Stillinger-Weber (force field) predicts that rhombohedral Cd₅S₃Se₂ (R3m) (biaxially strained by +1% in the (0001) plane) has a min. optical phonon freq. at Γ (imag. as negative) of 45.96 1/cm.

LDA gives cubic CuZr (Pm3̄m) (biaxially strained by -1.5% in the (111) plane) a min. optical phonon freq. at Γ (imag. as negative) of 155.5 1/cm.

GGA-PBEsol predicts that 1T-PdTe₂ (-1% strain applied along the [11̄00] axis) has a min. optical phonon freq. at Γ (imag. as negative) of 74.83 1/cm.

PET-OMat-S (machine-learned potential) predicts that rhombohedral CuCrS₂ (R3m) (biaxially strained by +3% in the (0001) plane) has a min. optical phonon freq. at Γ (imag. as negative) of 61.08 1/cm.